bilayer of a-Y2O3 on top of a-SiO2, Y atom (bonded to 6 O at 2.17 to 2.42 Å; 5.1 Å into the amorphous Y2O3 from the interface) in a stack by r2SCAN ΔSCF on HSE06 geometries (remark: atoms' shifts narrowly missed their lab check; one small model of the interface) => core-level Y 3d binding-energy shift (relative to the mean line inside the amorphous Y2O3) 0.03 eV
diamond cubic Si (Fd-3m, no. 227), Y on a lattice site (Y(Si)), charge +1, atom: Y with 8 Si at 2.69 to 3.34 Å, part of the defect by HSE06 ΔSCF on r2SCAN geometries (remark: such values missed their lab check, which had only other elements; one k-point can split like atoms by about 0.3 eV) => core-level Y 3d binding-energy shift (relative to Y on Si's site at charge -1) 0.50 eV
cubic Y2O3 (Ia-3), Sn on Y's site, charge -1, on the Y site with 6 O at 2.28 Å, atom: Y with 6 O at 2.17 to 2.39 Å, 3.6 Å from the defect by PBEsol ΔSCF on r2SCAN geometries (remark: such values missed their lab check, which had only other elements) => core-level Y 3d binding-energy shift (relative to the same site in the perfect crystal) -0.46 eV, core-level Y 3d binding-energy shift (relative to the mean over Y's sites in the perfect crystal) -0.48 eV